Simulation summary

Calculations on neutral interstitial phosphorus in tetragonal NiSi$_{3}$P$_{4}$ (I$\bar{4}$2m) (supercell size: 32 atoms, reference: pure elements) with MACE-MPA-0 (machine-learned potential) yield a ΔE$_{f}$ of 2.30 eV. With PBEsol, we obtain for a neutral Hf vacancy in Hf2CSn MAX phase (P63/mmc) (32-atom cell, from the pure elements) (remark: doubtful) a ΔE$_{f}$ of 4.08 eV. Calculations on a neutral hafnium antisite on the sulfur site in rhombohedral Hf$_{2}$CS (R$\bar{3}$m) (supercell size: 28 atoms, reference: pure elements) with PET-MAD-S 1.6 (machine-learned potential) yield a ΔE$_{f}$ of 8.86 eV. With PBEsol, we obtain for neutral hydrogen at an interstitial site in rhombohedral perovskite BiAlO$_{3}$ (supercell size: 40 atoms, reference: pure elements) a ΔE$_{f}$ of 2.06 eV. Calculations on a neutral S vacancy (next to 4 Cd and 2 Pb) in PbCd4S5 (C2/m) (30-atom cell, from the pure elements) with PBEsol yield a ΔE$_{f}$ of 2.44 eV. Calculations on a neutral oxygen-site vacancy in stishovite (SiO$_{2}$) (P4$_{2}$/mnm) (24-atom supercell, Si-rich conditions) with r2SCAN yield a ΔE$_{f}$ of 2.59 eV. With PBEsol, we obtain for a neutral magnesium antisite on the tin site in cubic Mg$_{3}$Sn (Pm$\bar{3}$m) (32-atom supercell, Sn-rich conditions) (remark: doubtful) a ΔE$_{f}$ of 0.95 eV. Calculations on a neutral tin-site vacancy (next to 3 Si and 1 Sn) in orthorhombic Sn$_{3}$Si$_{5}$ (Cmm2) (32-atom supercell, Si-rich conditions) with PET-OMat-S (machine-learned potential) yield a ΔE$_{f}$ of 2.24 eV. With LAK, we obtain for a neutral titanium-site vacancy in rhombohedral Cd$_{2}$TiSnO$_{6}$ (R3) (supercell size: 40 atoms, reference: pure elements) (remark: doubtful: it includes the strain energy of another functional's geometry) a ΔE$_{f}$ of 16.14 eV. With SevenNet-l3i5 (machine-learned potential), we obtain for a neutral molybdenum antisite on the titanium site in hexagonal TiMoS$_{4}$ (P$\bar{6}$m2) (supercell size: 24 atoms, reference: pure elements) (remark: doubtful: it includes the strain energy of another functional's geometry) a ΔE$_{f}$ of 0.91 eV. With MACE-MPA-0 (machine-learned potential), we obtain for a neutral Zr vacancy in Zr3SiO8 (P-43m) (48-atom cell, from the pure elements) a ΔE$_{f}$ of 15.38 eV. Calculations on neutral interstitial nitrogen in trigonal YScGaN$_{3}$ (P3m1) (in-plane strain: -3% biaxial, plane: (0001), cell size: 24 atoms, μ$_{i}$ = μ$_{i}$(pure element)) with PBEsol (remark: doubtful: it includes the strain energy of another functional's geometry) yield a ΔE$_{f}$ of 2.95 eV.